Calculated properties

formula, symmetry, functional, bulk modulus B0 [GPa]
Y2TeSeF2, No. 12, PET-MAD-S 1.6 (machine-learned potential), 67
Hf4ZnP, No. 97, PBEsol, 140
CdZn3S3Se, No. 156, PET-OMAD-S (machine-learned potential), 67
KZnSb, No. 216, LDA, 38